First-principles data

## zinc-blende gallium monophosphide, complex formed by silicon substituting for gallium and a gallium-site vacancy, charge 0, Cs symmetry, atom: the defect's Si, with 4 P as neighbours
r2SCAN results
remark: the ground state's spin is unsure; a nearby empty level may soften the modes too much
on-site force constant along the stiffest axis (all other atoms fixed): 14.5 eV/Å²
on-site force constant along the intermediate principal axis (all other atoms fixed): 13.3 eV/Å²
self-force constant along the softest principal axis with the rest of the lattice frozen: 12.6 eV/Å²

## ZrN in Fm-3m, in tension along [221], other stresses relaxed
r2SCAN results
volume strain ε$_V$ in tension at ε = 30%: 17.1 %
volume strain ε$_V$ in tension at ε = 32.5%: 19.1 %
volume strain ε$_V$ in tension at ε = 35%: 21.2 %
volume strain ε$_V$ in tension at ε = 37.5%: 23.3 %

## initially bare Mo(110), then modified (added N: 1.2 per nm²), recoil ejection of MoN from the surface, kick along the outward normal to the group MoN as a whole with ligands that it shared with its neighbours, which has 10 Mo-Mo and 3 N-Mo bonds to the surface and whose Mo lies 1.10 Å below the highest atom, 0.84 nm² cell at 0 K
r2SCAN results
mean length of the Mo-Mo bonds anchoring it to the surface, before the kick: 2.88 Å
average N-Mo bond length to the surface before the kick: 2.13 Å
intra-group Mo-N bond length in the unkicked structure: 2.48 Å
pre-recoil total Bader charge of the fragment: -1.00 e
Bader charge on the kicked Mo atom before the kick: 0.14 e
pre-recoil average Bader net charge of the molybdenum atoms bonded to it: 0.07 e

## pristine m-HfO$_2$(001), ordered monolayer of the thiol C6H5F9S (R-SH → RS* + H*, R = 1H,1H,2H,2H-perfluorohexyl, H* on a surface anion), 3.79 molecules per nm², 1 per cell
rev-vdW-DF2 results
remark: not checked against measurements; the surface may rebuild to a lower form
SAM formation energy per molecule vs the unfunctionalized surface and gas-phase precursor (negative if exothermic): -1.94 eV
areal reaction energy ΔE/A (uncoated surface and gas as reference, ΔE < 0 favorable): -7.4 eV/nm²

## a-InGaO (In:Ga = 1:1), O atom (bonded to 2 In and 1 Ga; 3.65 Å from the defect) at interstitial H (charge -1; as a hydroxyl; nearest metals Ga at 2.3 Å, In at 2.6 Å, In at 2.7 Å, Ga at 2.7 Å and Ga at 2.7 Å)
r2SCAN results
remark: not checked against measurements; a learned potential made the glass; metals trap two of the electrons, and in HSE06 such forms are almost never as stable as charge +1; includes a lasting rearrangement of the glass; without the cell's charged background, about 0.2 eV higher per unit of positive charge; with the core hole its sign may differ
initial-state ΔBE(O 1s) vs. the O mean in the defect-free film: -0.78 eV
initial-state O 1s core-level binding energy shift relative to the same atom in the defect-free structure: -0.04 eV

## atomic Cl adsorbed on Si-terminated MnP-type RhSi(011) (axes b < a < c) precovered with 4.4 CH2CHCH2 per nm², 1.58 nm² cell
rev-vdW-DF2 results
remark: the layer rearranges into a higher form than its reference, and a lower one may exist
net charge of the adsorbed species by Bader analysis: -0.73 e
change in surface work function after adsorption: 0.03 eV
highest adsorbate normal-mode frequency (harmonic approximation): 275 cm^-1

## rutile GeO2 in P42/mnm, Cr on Ge's site, net spin 1 μB at charge +1 and 2 μB at charge 0
DD-r2SCAN results
remark: a lower electronic state was found; such barriers missed their lab check, and real ones can be far lower
ΔE$_b$ for hole capture, q = 0 (classical, from potential energy curves along the configuration coordinate): 0.05 eV
Marcus barrier for hole capture in charge state 0: 0.05 eV

## amorphous In-Ga-Zn-O (In:Ga:Zn = 10:1:1), O atom (neighbours Ga at 1.85 Å (which has 4 O), Zn at 2.09 Å (5 O), In at 2.10 Å (4 O); 3.0 Å from the defect) at an O vacancy holding one H (charge +1; as H on metal; the missing O was bonded to 3 In and 1 Ga; nearest metals Ga at 1.9 Å, In at 2.3 Å, In at 2.5 Å, In at 2.8 Å and In at 3.5 Å)
HSE06 on r2SCAN geometries results
remark: such values missed their lab check; a learned potential made the glass; the sign means little, as η is near 1
¹⁷O quadrupole coupling constant (C_Q): -4.16 MHz
EFG tensor asymmetry: 1

## sublimation La2(OtBu)2(C5H5)4(s) → La2(OtBu)2(C5H5)4(g), molecular crystal, space group P21/c, 2 formula units per primitive cell, hypothetical packing copied from the Er analogue
rev-vdW-DF2 results
remark: this method missed its lab check on differences between like compounds; this functional's sublimation energies depend on the pseudopotentials
static energy of sublimation ΔE$_{sub}$, phonons and molecular vibrations excluded: 172.0 kJ/mol
molar sublimation enthalpy Δ_subH_m(298 K): 167.1 kJ/mol
cohesive energy of the crystal relative to unrelaxed molecules: 177.3 kJ/mol
energy change on relaxing an isolated molecule from its crystal geometry: -5.4 kJ/mol

## Cl on O's site in amorphous InGaZnO4 (cooled at 3 K/ps), mean over sites
HSE06 (relaxed in HSE06) results
remark: a learned potential made the glass; not checked against measurements; a lower hop is often missed; one hop doesn't show how mobile it is; the sites that gave a value needn't be typical
lowest single-hop migration barrier of Cl, charge +1: 2.18 eV

## 4H-carborundum, calcium substituting for silicon, 4H polytype, charge -1, spin 1/2, on the quasi-cubic site of Si, about Cs symmetry, nucleus: C with 3 Si at 1.84 to 1.86 Å and 1 Ca at 2.23 Å, with the most spin
r2SCAN on HSE06 geometries results
net spin within the atom's Voronoi cell: 0.586 electrons

## iridium (Ir) in Fm$\bar{3}$m, vacancy-mediated migration of cadmium, on Ir's site, paired with a vacancy of Ir
optB86b-vdW on r2SCAN geometries results
remark: the same calculation in r2SCAN missed its lab check on differences between solutes
activation energy of diffusion with equilibrium vacancies: 4.02 eV
E$_a$ for diffusion at constant c$_v$: 2.26 eV

## amorphous In-Ga-Zn-O (In:Ga:Zn = 1:1:2), random atom, defect-free
LAK ΔSCF on r2SCAN geometries results
remark: not checked against measurements; a learned potential made the glass
In 3d XPS binding-energy shift from the element's mean in the defect-free film (16-site average): -0.12 eV
In 3d core-level binding energy shift relative to the In average in the defect-free film (minimum over 16 sites): -0.61 eV
XPS binding-energy shift of In 3d from the indium average in the defect-free film (highest value among 16 sites): 0.27 eV
In 3d ΔBE spread (1σ over 16 sites): 0.24 eV
ΔE$_B$(In 3d) relative to the In average in the defect-free film (mean of the 5 sites coordinated to 5 O): 0.05 eV
ΔE$_B$(In 3d) relative to the In average in the defect-free film (mean of the 11 sites coordinated to 6 O): -0.20 eV

## p(2×2) asymmetric-dimer reconstruction of clean Ge(100), C atom (bonded to 3 H and N; one of 8 alike) of intact adsorbed Ti(NMe2)4, coverage 0.78 per nm²
r2SCAN ΔSCF on r2SCAN+rVV10 geometries results
remark: its lab check passed, but had no case like this
BE(C 1s) relative to E$_{vac}$ of the surface prior to adsorption (single-line experimental calibration): 290.73 eV

## sphalerite zinc monoselenide, selenium-on-zinc antisite defect, net spin 1 μB at charge +1 and 0 μB at charge 0
HSE06 results
remark: such values missed their lab check
energy released on relaxing charge state +1 from the equilibrium geometry of charge state 0 to its own: 0.37 eV
Huang–Rhys factor in charge state +1, starting from the geometry of charge state 0: 24
1D effective phonon energy ħΩ, charge +1, +1/0 CCD: 14 meV
energy released on relaxing charge state 0 from the equilibrium geometry of charge state +1 to its own: 0.56 eV
Huang–Rhys factor in charge state 0, starting from the geometry of charge state +1: 35
1D effective phonon energy ħΩ, charge 0, +1/0 CCD: 15 meV

## elemental silicon-I, complex formed by a silver substitutional and an interstitial hydrogen atom, charge 0, spin 1, about C3v symmetry, nucleus: Si with 1 H at 1.49 Å and 3 Si at 2.33 Å, 4.29 Å from the atom with the most spin
HSE06 results
remark: not fully relaxed; the isotropic part lacks core polarization
weakest principal silicon-29 hyperfine coupling: 3.70 MHz
²⁹Si hyperfine parameter A$_2$ (principal values ordered by magnitude): 3.70 MHz
²⁹Si A-tensor eigenvalue of greatest magnitude: 4.55 MHz